Calculated properties

Q: What does TASK give for NaKRbSb (F-43m, cubic)?
A: The electron effective mass m* is 0.23 m0.